{"formula": "gallium oxide (Ga2O3)", "sg": "#12", "case": "β-Ga2O3-type structure, b < c < a, β = 104°, equibiaxial tensile strain in the (100) plane, relaxed along the plane normal", "xc": "DFT (r2SCAN)", "distance between the Ga-O neighbours that the load stretches most (at 0% biaxial strain) [Å]": 2.078, "distance between the Ga-O neighbours that the load stretches most (at 0.8% biaxial strain) [Å]": 2.093, "distance between the Ga-O neighbours that the load stretches most (at 2% biaxial strain) [Å]": 2.116, "distance between the Ga-O neighbours that the load stretches most (at 4% biaxial strain) [Å]": 2.159, "distance between the Ga-O neighbours that the load stretches most (at 6% biaxial strain) [Å]": 2.207}